First-principles data

Calculations on NbHfN2 (space group #194) with PBEsol+DMFT yield a computed energy gap of 0.00 eV.